Simulation summary

r²SCAN+rVV10 gives a capacitor at V = 0 (film: wurtzite Al0.75Y0.25N (0001), both electrodes: HfN (111) with N termination) (thickness 8 cation layers, zigzag-chain ordering of the minority cation, B1-HfN strained to the film's in-plane lattice, single domain, abrupt interfaces, P pointing from the first layer to the last) (remark: not checked against measurements; an electrode reconstructed) a layer-resolved out-of-plane cation–anion polar shift (cation layer 7) of 0.54 Å and a layer-resolved out-of-plane cation–anion polar shift (cation layer 8) of 0.56 Å.
r²SCAN+rVV10 predicts that a capacitor at V = 0 (film: wurtzite ZnO (0001), both electrodes: VN (111) with N termination) (thickness: 8 cation planes, electrodes: VN (B1) strained to the film, model: abrupt single-domain, plane numbering: along P) (remark: not checked against measurements; an electrode reconstructed) has a layer-resolved out-of-plane cation–anion polar shift (cation layer 7) of 0.60 Å and a layer-resolved out-of-plane cation–anion polar shift (cation layer 8) of 0.65 Å.
r²SCAN+rVV10 gives a shorted capacitor of wurtzite AlN (0001) between WSi2(110) electrodes (8 cation planes thick, tetragonal WSi2 strained to fit the film, abrupt single-domain model, polarized from bottom to top, with one N vacancy in the outermost layer at the top interface, one per 75 Å², neutral cell, planes counted from the interface that the polarization points away from) (remark: not checked against measurements; an electrode reconstructed) a layer-resolved out-of-plane cation–anion polar shift (cation layer 7) of 0.59 Å and a layer-resolved out-of-plane cation–anion polar shift (cation layer 8) of 0.64 Å.
r²SCAN+rVV10 gives a shorted capacitor of wurtzite AlN (0001) between Pt(111) electrodes (8 cation planes thick, fcc Pt strained to fit the film, abrupt single-domain model, with 1 N added for each outermost cation at its top interface, polarized away from the top interface, planes counted from the interface that the polarization points away from) (remark: not checked against measurements; an electrode reconstructed) a layer-resolved out-of-plane cation–anion polar shift (cation layer 7) of 0.58 Å and a layer-resolved out-of-plane cation–anion polar shift (cation layer 8) of 0.62 Å.
r²SCAN+rVV10 gives (0001)-oriented wurtzite-type AlN between Ru(0001) electrodes at zero bias (8 cation planes thick, hcp Ru strained to fit the film, abrupt single-domain model, with 1/3 H added for each outermost cation at its top interface, polarized away from the top interface, planes counted from the interface that the polarization points away from) (remark: not checked against measurements) a layer-resolved out-of-plane cation–anion polar shift (cation layer 7) of 0.59 Å and a layer-resolved out-of-plane cation–anion polar shift (cation layer 8) of 0.63 Å.
r²SCAN+rVV10 gives a shorted capacitor of tetragonal (P4mm) PbZr0.5Ti0.5O3 (001) between Ni-ended NiAl(001) electrodes (17 cation planes thick, ending in (Zr,Ti)O2, ordered alloy, CsCl-type NiAl strained to fit the film, abrupt single-domain model, planes counted from the interface that the polarization points away from) (remark: not checked against measurements) a layer-resolved out-of-plane cation–anion polar shift (cation layer 7) of 0.30 Å, a layer-resolved out-of-plane cation–anion polar shift (cation layer 8) of 0.40 Å, a layer-resolved out-of-plane cation–anion polar shift (cation layer 9) of 0.30 Å, a layer-resolved out-of-plane cation–anion polar shift (cation layer 10) of 0.40 Å, a layer-resolved out-of-plane cation–anion polar shift (cation layer 11) of 0.31 Å and a layer-resolved out-of-plane cation–anion polar shift (cation layer 12) of 0.41 Å.
r²SCAN+rVV10 gives a shorted capacitor of wurtzite ZnO (0001) between RuAl(110) electrodes (8 cation planes thick, CsCl-type RuAl strained to fit the film, abrupt single-domain model, planes counted from the interface that the polarization points away from) (remark: not checked against measurements; the electrode is strained by up to 6.2%; an electrode reconstructed) a layer-resolved out-of-plane cation–anion polar shift (cation layer 7) of 0.65 Å and a layer-resolved out-of-plane cation–anion polar shift (cation layer 8) of 0.73 Å.
r²SCAN+rVV10 gives a shorted capacitor of wurtzite Al0.86B0.14N (0001) between MoSi2(110) electrodes (8 cation planes thick, ordered alloy with zigzag chains of the rarer cation, tetragonal MoSi2 strained to fit the film, abrupt single-domain model, planes counted from the interface that the polarization points away from) (remark: not checked against measurements; an electrode reconstructed) a layer-resolved out-of-plane cation–anion polar shift (cation layer 7) of 0.55 Å and a layer-resolved out-of-plane cation–anion polar shift (cation layer 8) of 0.57 Å.
r²SCAN+rVV10 predicts that (0001)-oriented wurtzite-type Ga0.67Sc0.33N between Hf(0001) electrodes at zero bias (8 cation planes, zigzag-ordered minority cations, hcp Hf matched to film, monodomain, layers counted from the P-tail interface) (remark: not checked against measurements; an interface reacted) has a layer-resolved out-of-plane cation–anion polar shift (cation layer 7) of 0.67 Å and a layer-resolved out-of-plane cation–anion polar shift (cation layer 8) of -3.13 Å.
r²SCAN+rVV10 predicts that a tetragonal P4mm PbZr0.5Ti0.5O3(001) ferroelectric capacitor with Rh(001) electrodes under short-circuit boundary conditions (16 cation planes thick, ending in (Zr,Ti)O2 below and PbO above, ordered alloy, fcc Rh strained to fit the film, single domain, polarized away from the top interface, planes counted from the interface that the polarization points away from) (remark: not checked against measurements; the electrode is strained by up to 6.0%; an interface reacted) has a layer-resolved out-of-plane cation–anion polar shift (cation layer 7) of 0.46 Å, a layer-resolved out-of-plane cation–anion polar shift (cation layer 8) of 0.35 Å, a layer-resolved out-of-plane cation–anion polar shift (cation layer 9) of 0.46 Å, a layer-resolved out-of-plane cation–anion polar shift (cation layer 10) of 0.35 Å, a layer-resolved out-of-plane cation–anion polar shift (cation layer 11) of 0.46 Å and a layer-resolved out-of-plane cation–anion polar shift (cation layer 12) of 0.34 Å.
r²SCAN+rVV10 gives a capacitor at V = 0 (film: wurtzite Al0.67Sc0.33N (0001), both electrodes: RhAl (001) with Rh termination) (8 cation planes thick, ordered alloy with zigzag chains of the rarer cation, CsCl-type RhAl strained to fit the film, abrupt single-domain model, polarized from bottom to top, with one N moved from the film's outermost layer into the electrode at the bottom interface, one per 83 Å², neutral cell, planes counted from the interface that the polarization points away from) (remark: not checked against measurements; the electrode is strained by up to 5.3%) a layer-resolved out-of-plane cation–anion polar shift (cation layer 7) of 0.46 Å and a layer-resolved out-of-plane cation–anion polar shift (cation layer 8) of 0.49 Å.